Calculated properties

CaZn₃O₄ (Cm) was studied in HSE06@PBE, where its calculated band gap equals 3.03 eV.

Within HSE06, Cs₂SiH₆ (Fm-3m) (+2% uniaxial strain along [001]) is found to have a calculated band gap of 3.35 eV.

ZrSi3S8 (P-3m1) was studied in r2SCAN+rVV10, where its calculated band gap equals 0.51 eV.

Within r2SCAN, AuHg2GaTe4 (I-4) is found to have a calculated band gap of 0.00 eV.

Within r2SCAN, SrCdF₄ (I4₁/a) is found to have a calculated band gap of 5.04 eV.

Within TASK, C32H22O2 (P21/c) (at 2 GPa) is found to have a calculated band gap of 1.90 eV.

Within LAK, Mo3Ru2 (R-3m) is found to have a calculated band gap of 0.00 eV.

Within LDA, MgTiF6 (R-3) is found to have a calculated band gap of 4.66 eV.

Ag6SeO6 (R-3) (on the lattice of Ag6TeO6) was studied in r2SCAN (remark: doubtful: the gap is so narrow that the bands may be crossed or inverted), where its calculated band gap equals 0.03 eV.

Within r2SCAN0, CsSbN2 (Fd-3m) is found to have a calculated band gap of 2.38 eV.

Within HISS+SOC, AgTeS2 (Pmn21) (+2% biaxial strain in the (010) plane, other dimensions held) is found to have a calculated band gap of 0.00 eV.

Within r2SCAN, Ga₃AlAs₃Sb (R3m) is found to have a calculated band gap of 0.29 eV.

Within r2SCAN, TcCuF6 (R-3) (+1.5% biaxial strain in the (0001) plane) is found to have a calculated band gap of 0.00 eV.

Within LDA, Mg₂Hg₂SSe₃ (R3m) (+1.5% uniaxial strain along [1-100]) (remark: doubtful: the gap is so narrow that the bands may be crossed or inverted) is found to have a calculated band gap of 0.05 eV.

Sn₃Br₄I₂ (P-3m1) (+1% biaxial strain in the (0001) plane) was studied in rev-vdW-DF2, where its calculated band gap equals 1.81 eV.

Within PBEsol+DMFT, LiAgCu₄Ga₂S₈ (Amm2) (at 15 GPa) is found to have a calculated band gap of 0.00 eV.

TaNb₂WTe₈ (Imm2) was studied in optB88-vdW, where its calculated band gap equals 0.00 eV.

Within r2SCAN+D3(BJ), F (Fmmm) (at 4 GPa) is found to have a calculated band gap of 2.46 eV.

Mn₂IrCo₃Ga₂ (P-4m2) was studied in PBEsol, where its calculated band gap equals 0.00 eV.

Al₂Ni (I4₁/amd) was studied in LDA, where its calculated band gap equals 0.00 eV.

Cd4Hg4Se7Te (Pmm2) was studied in HSE06, where its calculated band gap equals 0.46 eV.

Within PBEsol, Hf₃VO₈ (Pm) (remark: doubtful: the gap is so narrow that the bands may be crossed or inverted) is found to have a calculated band gap of 0.10 eV.

Within mBEEF, ferrocene (C₁₀H₁₀Fe) (P2₁/c) is found to have a calculated band gap of 3.06 eV.

Co₂Ni₂GeSi (P4mm) was studied in PBEsol, where its calculated band gap equals 0.00 eV.